DFT results

With r2SCAN+rVV10, we obtain for orthorhombic MnSe₅Sr₂Zr [Cmc2₁, No. 36] a band gap pressure coefficient of -70.0 meV/GPa, a calculated slope of Eg versus the natural logarithm of volume of 2.94 eV, a calculated aV (lowest direct gap) of 2.67 eV, a relative change in magnetic moment per unit volumetric strain, (dM/M)/(dV/V) of 0.12 and an inverse volume compressibility of 42.0 GPa.
Calculations on monoclinic Bi₃PSr₆ [P2₁/c, No. 14] with r2SCAN+rVV10 yield a band gap pressure coefficient of 47.7 meV/GPa, a calculated slope of Eg versus the natural logarithm of volume of -1.39 eV, a calculated aV (lowest direct gap) of -1.39 eV and an inverse volume compressibility of 29.2 GPa.
With r2SCAN+rVV10, we obtain for TlSe-type InS₂Tl a band gap pressure coefficient of -65.8 meV/GPa, a calculated slope of Eg versus the natural logarithm of volume of 2.24 eV, a calculated aV (lowest direct gap) of 2.24 eV and an inverse volume compressibility of 34.1 GPa.
With r2SCAN meta-GGA, we obtain for orthorhombic PRuSb [Pmn2₁, No. 31] a band gap pressure coefficient of 1.3 meV/GPa, a calculated slope of Eg versus the natural logarithm of volume of -0.20 eV, a calculated aV (lowest direct gap) of -1.07 eV and an inverse volume compressibility of 152 GPa.
With r2SCAN+U, we obtain for triclinic Ba₂CaO₁₄Si₄V₂ [P1, No. 1] a band gap pressure coefficient of -8.3 meV/GPa, a calculated slope of Eg versus the natural logarithm of volume of 0.62 eV, a calculated aV (lowest direct gap) of 0.95 eV, a relative change in magnetic moment per unit volumetric strain, (dM/M)/(dV/V) of 0.11 and an inverse volume compressibility of 74.4 GPa.
Calculations on C8H8Ag2N6O11Zn [P-1] with r2SCAN+rVV10 yield a band gap pressure coefficient of -40.7 meV/GPa, a calculated slope of Eg versus the natural logarithm of volume of 1.23 eV, a calculated aV (lowest direct gap) of 1.18 eV and an inverse volume compressibility of 30.4 GPa.
Calculations on orthorhombic CrCs₃F₇ [Pbam, No. 55] with r2SCAN+U yield a band gap pressure coefficient of -35.6 meV/GPa, a calculated slope of Eg versus the natural logarithm of volume of 0.91 eV, a calculated aV (lowest direct gap) of 0.90 eV, a relative change in magnetic moment per unit volumetric strain, (dM/M)/(dV/V) of 0.03 and an inverse volume compressibility of 25.6 GPa.
With r2SCAN+U, we obtain for monoclinic Na₂Mn(SO₄)₂·2H₂O [P2₁/c, No. 14] a band gap pressure coefficient of 5.6 meV/GPa, a calculated slope of Eg versus the natural logarithm of volume of -0.25 eV, a calculated aV (lowest direct gap) of -0.23 eV, a relative change in magnetic moment per unit volumetric strain, (dM/M)/(dV/V) of 0.01 and an inverse volume compressibility of 44.4 GPa.
With r2SCAN+rVV10, we obtain for C14H22I2N2O4PtS2 [P-1] a band gap pressure coefficient of -6.4 meV/GPa, a calculated slope of Eg versus the natural logarithm of volume of 0.07 eV, a calculated aV (lowest direct gap) of 0.04 eV and an inverse volume compressibility of 11.3 GPa.
With r2SCAN meta-GGA, we obtain for Tl6Ge2O7 [P-3] a band gap pressure coefficient of -256 meV/GPa, a calculated slope of Eg versus the natural logarithm of volume of 4.39 eV, a calculated aV (lowest direct gap) of 5.21 eV and an inverse volume compressibility of 17.2 GPa.
With r2SCAN meta-GGA, we obtain for tetragonal AuCu₂PSe₄ [I-42m, No. 121] a band gap pressure coefficient of 43.7 meV/GPa, a calculated slope of Eg versus the natural logarithm of volume of -3.08 eV, a calculated aV (lowest direct gap) of -3.08 eV and an inverse volume compressibility of 70.5 GPa.
With r2SCAN meta-GGA, we obtain for double perovskite Ba₂DyNbO₆ (remark: 4f levels left out) a band gap pressure coefficient of 16.1 meV/GPa, a calculated slope of Eg versus the natural logarithm of volume of -2.44 eV, a calculated aV (lowest direct gap) of -2.43 eV and an inverse volume compressibility of 151 GPa.
With r2SCAN+rVV10, we obtain for C12H10Cl2HgN4 [P-1] a band gap pressure coefficient of -154 meV/GPa, a calculated slope of Eg versus the natural logarithm of volume of 2.14 eV, a calculated aV (lowest direct gap) of 1.82 eV and an inverse volume compressibility of 13.9 GPa.
Calculations on Mn4FeO8 [C2/m] with r2SCAN+U yield a band gap pressure coefficient of -74.5 meV/GPa, a calculated slope of Eg versus the natural logarithm of volume of 6.14 eV, a calculated aV (lowest direct gap) of 5.79 eV, a relative change in magnetic moment per unit volumetric strain, (dM/M)/(dV/V) of 0.15 and an inverse volume compressibility of 82.4 GPa.
With r2SCAN+U, we obtain for trigonal CoInO₆Te [P312, No. 149] a band gap pressure coefficient of 39.0 meV/GPa, a calculated slope of Eg versus the natural logarithm of volume of -7.04 eV, a calculated aV (lowest direct gap) of -7.61 eV and an inverse volume compressibility of 180 GPa.
Calculations on Ca2ZnAs2 [Ibam] with r2SCAN meta-GGA yield a band gap pressure coefficient of -30.1 meV/GPa, a calculated slope of Eg versus the natural logarithm of volume of 1.68 eV, a calculated aV (lowest direct gap) of 1.45 eV and an inverse volume compressibility of 55.8 GPa.
Calculations on monoclinic C₅H₁₀ [P2₁/c, No. 14] with r2SCAN+rVV10 yield a band gap pressure coefficient of 218 meV/GPa, a calculated slope of Eg versus the natural logarithm of volume of -2.16 eV, a calculated aV (lowest direct gap) of -2.66 eV and an inverse volume compressibility of 9.9 GPa.
Calculations on Na3Sr3GaP4 [P63mc] with r2SCAN+rVV10 yield a band gap pressure coefficient of 3.5 meV/GPa, a calculated slope of Eg versus the natural logarithm of volume of -0.15 eV, a calculated aV (lowest direct gap) of -0.15 eV and an inverse volume compressibility of 41.9 GPa.
With r2SCAN meta-GGA, we obtain for tetragonal AlCo₂Fe₂GaTi₂ [P-4m2, No. 115] a band gap pressure coefficient of 1.3 meV/GPa, a calculated slope of Eg versus the natural logarithm of volume of -0.28 eV, a calculated aV (lowest direct gap) of -0.32 eV and an inverse volume compressibility of 210 GPa.
Calculations on tetragonal CrMnO₆Sn [P4₂nm, No. 102] with r2SCAN+U yield a band gap pressure coefficient of 16.4 meV/GPa, a calculated slope of Eg versus the natural logarithm of volume of -3.80 eV, a calculated aV (lowest direct gap) of -3.53 eV, a relative change in magnetic moment per unit volumetric strain, (dM/M)/(dV/V) of 0.62 and an inverse volume compressibility of 232 GPa.
With r2SCAN meta-GGA, we obtain for orthorhombic HORb [Cmc2₁, No. 36] a band gap pressure coefficient of 168 meV/GPa, a calculated slope of Eg versus the natural logarithm of volume of -4.36 eV, a calculated aV (lowest direct gap) of -4.36 eV and an inverse volume compressibility of 25.9 GPa.
Calculations on monoclinic Cl₅LiYb₂ [C2/c, No. 15] with r2SCAN meta-GGA yield a band gap pressure coefficient of 119 meV/GPa, a calculated slope of Eg versus the natural logarithm of volume of -4.70 eV, a calculated aV (lowest direct gap) of -4.72 eV and an inverse volume compressibility of 39.5 GPa.
With r2SCAN+rVV10, we obtain for orthorhombic F₂NP [Cmc2₁, No. 36] a band gap pressure coefficient of 117 meV/GPa, a calculated slope of Eg versus the natural logarithm of volume of -1.86 eV, a calculated aV (lowest direct gap) of -1.89 eV and an inverse volume compressibility of 15.8 GPa.
Calculations on TlBi2Cl7 [P-1] with r2SCAN+rVV10 yield a band gap pressure coefficient of -48.9 meV/GPa, a calculated slope of Eg versus the natural logarithm of volume of 0.97 eV, a calculated aV (lowest direct gap) of 1.56 eV and an inverse volume compressibility of 19.9 GPa.
Calculations on monoclinic CoFeO₁₂P₄ [C2/c, No. 15] with r2SCAN+U yield a band gap pressure coefficient of -3.7 meV/GPa, a calculated slope of Eg versus the natural logarithm of volume of 0.23 eV, a calculated aV (lowest direct gap) of 0.24 eV, a relative change in magnetic moment per unit volumetric strain, (dM/M)/(dV/V) of 0.00 and an inverse volume compressibility of 63.7 GPa.
With r2SCAN meta-GGA, we obtain for orthorhombic MoO₆Rb₂Se [Pnma, No. 62] a band gap pressure coefficient of -87.4 meV/GPa, a calculated slope of Eg versus the natural logarithm of volume of 2.30 eV, a calculated aV (lowest direct gap) of 2.09 eV and an inverse volume compressibility of 26.3 GPa.
Calculations on skutterudite CeFe₄P₁₂ with r2SCAN meta-GGA yield a band gap pressure coefficient of 9.9 meV/GPa, a calculated slope of Eg versus the natural logarithm of volume of -1.67 eV, a calculated aV (lowest direct gap) of -2.24 eV and an inverse volume compressibility of 169 GPa. Experiment gives it a bulk modulus of 162 GPa (filled skutterudite, high-pressure X-ray diffraction).
Calculations on monoclinic PS₂ [P2₁, No. 4] with r2SCAN+rVV10 yield a band gap pressure coefficient of -122 meV/GPa, a calculated slope of Eg versus the natural logarithm of volume of 1.79 eV, a calculated aV (lowest direct gap) of 1.93 eV and an inverse volume compressibility of 14.7 GPa.
With r2SCAN meta-GGA, we obtain for monoclinic O₈ScSe₂V [P2₁/c, No. 14] a band gap pressure coefficient of -2.3 meV/GPa, a calculated slope of Eg versus the natural logarithm of volume of 0.09 eV, a calculated aV (lowest direct gap) of -0.33 eV and an inverse volume compressibility of 37.2 GPa.
Calculations on rhombohedral Se₂Te [R-3m, No. 166] with r2SCAN+rVV10 yield a band gap pressure coefficient of -95.9 meV/GPa, a calculated slope of Eg versus the natural logarithm of volume of 2.54 eV, a calculated aV (lowest direct gap) of 3.86 eV and an inverse volume compressibility of 26.5 GPa.
With r2SCAN meta-GGA, we obtain for trigonal GeInIrO₆ [P-31c, No. 163] a band gap pressure coefficient of -2.6 meV/GPa, a calculated slope of Eg versus the natural logarithm of volume of 0.45 eV, a calculated aV (lowest direct gap) of 0.03 eV, a relative change in magnetic moment per unit volumetric strain, (dM/M)/(dV/V) of 0.23 and an inverse volume compressibility of 178 GPa.
Calculations on orthorhombic Bi₃Cl₄GdO₄ [Pmm2, No. 25] with r2SCAN+rVV10 yield a band gap pressure coefficient of 42.1 meV/GPa, a calculated slope of Eg versus the natural logarithm of volume of -2.09 eV, a calculated aV (lowest direct gap) of -2.26 eV, a relative change in magnetic moment per unit volumetric strain, (dM/M)/(dV/V) of 0.00 and an inverse volume compressibility of 49.7 GPa.